Crystal  Space group  System  Method  Remark  Net moment [μB/atom]
U3Si2C2  I4/mmm  -  DFT-LDA  -  0.43
SmFe2C2  I4/mmm  -  HSE06 hybrid DFT  -  1.06
InMn2Rh3  P4/mmm  -  r²SCAN+SOC  -  1.49
CoCu3  Pm-3m  noncollinear tetrahedral spin configuration  GGA-PBEsol  -  0.00
perovskite KNiF3  Pm-3m  -  PBE0  -  0.00
Fe3CoPtNi7  Pmmm  -  GGA-PBEsol  -  1.26
Mn8C  Fm-3m  -  GGA-PBEsol  doubtful  0.08
CuOF  C2/m  -  r²SCAN+D3(BJ)  doubtful  0.33
FeNi9Zn2  P4/mmm  -  TM  -  0.60
ZrCrSb  Pnma  [010] axis strained by +1.6%, remaining dimensions unchanged  r²SCAN+rVV10  -  0.00
Mo2V2FeCoGa2  P-4m2  -  GGA-PBEsol  -  0.38
IrNi3Cu4  I4/mmm  pressurized to 15 GPa  DFT-LDA  -  0.13
Ti2Cu3  I4/mmm  +2.25% shear strain between [001] and [100]  vdW-DF-C09  -  0.08
Na2IrF6  P-31m  pressurized to 15 GPa  r2SCAN meta-GGA  -  0.11
FeNiSn  F-43m  -  DFT-LDA  -  1.07
RhCo5  P-62m  -  r2SCAN meta-GGA  -  1.65